First-principles data

With TPSS, we obtain for hexagonal PtPd (P-6m2, no. 187) a volume of 15.2 Å³/atom.